Computed values

PBEsol predicts that a neutral Pt-on-Y antisite in Y2RhPt5 (Pbam) (32-atom cell, from the pure elements) has a defect formation energy of 4.0 eV.
r2SCAN gives a neutral Cu vacancy (site 3 of 3) in Sr2Cu4AsSb3 (P-4m2) (30-atom cell, from the pure elements) a defect formation energy of 0.3 eV.
PBEsol predicts that a neutral Ga vacancy in Zr6FeGa2 (P-62m) (27-atom cell, from the pure elements) has a defect formation energy of 3.1 eV.
r2SCAN predicts that a neutral vacancy on the selenium sublattice (site 2 of 3) in WSe$_{6}$ICl$_{6}$ (P$\bar{1}$) (pure-element reservoirs, 28-atom supercell) (remark: doubtful: it includes the strain energy of another functional's geometry) has a defect formation energy of 0.3 eV.
rev-vdW-DF2 gives a neutral vacancy on the palladium sublattice (next to 2 Mg, 8 Pd and 2 Pt) in Mg$_{2}$Pt$_{3}$Pd$_{8}$ (P$\bar{1}$) (pure-element reservoirs, 26-atom supercell) (remark: doubtful: it includes the strain energy of another functional's geometry) a defect formation energy of 1.2 eV.
HSE06 gives a neutral Al vacancy in Y3Al2 (P4/mbm) (30-atom cell, Y-rich) (remark: doubtful: it includes the strain energy of another functional's geometry) a defect formation energy of 0.8 eV.
LDA gives a neutral vacancy on the tungsten sublattice (site 3 of 4) in ordered WSe$_{1.5}$Te$_{0.5}$ (P3m1) (pure-element reservoirs, 36-atom supercell) (remark: doubtful: it includes the strain energy of another functional's geometry) a defect formation energy of 3.3 eV.
PBEsol gives a neutral W vacancy (site 2 of 5) in Ta2W5MoN8 (P1) (32-atom cell, from the pure elements) a defect formation energy of -1.5 eV.
HSE06 gives a neutral Sn-on-Pb antisite (site 3 of 6) in Pb6Sn2Se7Te (Pm) (32-atom cell, from the pure elements) (remark: doubtful: it includes the strain energy of another functional's geometry) a defect formation energy of 0.4 eV.
TM gives a neutral vacancy on the barium sublattice (14-fold site) in ordered Ba$_{0.75}$Sr$_{0.25}$Mg (P4/mmm) (pure-element reservoirs, 32-atom supercell) (remark: doubtful: it includes the strain energy of another functional's geometry) a defect formation energy of 1.9 eV.
HSE06 predicts that a neutral O vacancy (next to 1 Pt and 2 Sn) in a sheet of SnPt2O6 (27-atom cell, from the pure elements) has a defect formation energy of 3.3 eV.
PET-OMAD-S (machine-learned potential) gives a neutral Cr vacancy in HfCr2 (Fd-3m) (24-atom cell, Hf-rich) a defect formation energy of 2.7 eV.
r2SCAN gives a neutral vacancy on the lanthanum sublattice in LaY$_{3}$O$_{6}$ (R3) (pure-element reservoirs, 70-atom supercell) a defect formation energy of 12.9 eV.
rev-vdW-DF2 predicts that neutral antisite gallium on the niobium sublattice in Nb$_{2}$Zn$_{3}$Ga (R$\bar{3}$m) (pure-element reservoirs, 24-atom supercell) (remark: doubtful: it includes the strain energy of another functional's geometry) has a defect formation energy of 1.8 eV.
PBEsol gives a neutral Pb interstitial in Pb6Sn2Se3Te5 (Amm2) (32-atom cell, from the pure elements) a defect formation energy of 2.3 eV.
PET-OMat-S (machine-learned potential) predicts that a neutral vacancy on the calcium sublattice (site 2 of 2) in SrCa$_{2}$LaIr (P4/mmm) (pure-element reservoirs, 30-atom supercell) has a defect formation energy of 1.1 eV.
PBEsol predicts that a neutral Cu-on-Nb antisite (next to 1 Cu and 13 Nb) in Nb3Cu (P4/nmm) (32-atom cell, Cu-rich) has a defect formation energy of 0.7 eV.
r2SCAN+SOC gives a neutral vacancy on the sulfur sublattice (site 3 of 5) in Cd$_{6}$HgS$_{5}$Se$_{2}$ (R3m) (pure-element reservoirs, 42-atom supercell) (remark: doubtful: it includes the strain energy of another functional's geometry) a defect formation energy of 3.2 eV.
PBEsol predicts that a neutral vacancy on the phosphorus sublattice (site 2 of 2) in ordered NbAs$_{0.5}$P$_{0.5}$ (Cm) (pure-element reservoirs, 24-atom supercell) has a defect formation energy of 4.8 eV.
SevenNet-0 (machine-learned potential) gives a neutral vacancy on the arsenic sublattice in Cs$_{2}$Sr$_{2}$AsBi (P4mm) (pure-element reservoirs, 24-atom supercell) (remark: doubtful: it relaxed to a cell whose proportions differ from the given one's by over 8%) a defect formation energy of 1.9 eV.
r2SCAN+SOC predicts that a neutral B interstitial in Rh4Sn3Sb (Pm) (32-atom cell, from the pure elements) (remark: doubtful: it includes the strain energy of another functional's geometry) has a defect formation energy of 0.7 eV.
r2SCAN gives neutral boron at an interstitial site in CoFe (P4mm) (32-atom simulation cell, Co-rich chemical potentials) a defect formation energy of 1.7 eV.
PET-OMAD-S (machine-learned potential) gives the V_Cu⁰ defect (next to 9 Al and 3 Mo) in trigonal WMoCu2Al8 (P312) (36-atom host supercell, chemical potentials taken from the elemental phases) a defect formation energy of 1.5 eV.
HSE06 gives a neutral vacancy on the carbon sublattice in HfZr$_{4}$C$_{4}$ (I4/m) (pure-element reservoirs, 36-atom supercell) (remark: doubtful: it includes the strain energy of another functional's geometry) a defect formation energy of 2.1 eV.